DFT-PBEsol gives monoclinic TaAlSi (space group P2₁/m, No. 11) (superlattice with a 4 + 4 repeat) a volume of 15.3 Å³/atom.